Computed values

hybrid DFT (HSE06) predicts that a (010) slab of NbCo intermetallic (No. 62) (5.9 Å thick) has a density of electronic states g(E) within roughly 0.2 eV on either side of the Fermi level of 0.698 states/eV per atom.